Simulation summary

Ca2Ge6PdPt (space group Amm2, no. 38); DFT-PBEsol; density of states N(E) averaged over approximately E_F ± 0.4 eV: 0.323 states/eV per atom; maximum zone-centre phonon frequency ω_max of the modelled cell: 254.0 1/cm
hcp calcium metal; DFT (LDA); density of states N(E) averaged over approximately E_F ± 0.4 eV: 1.542 states/eV per atom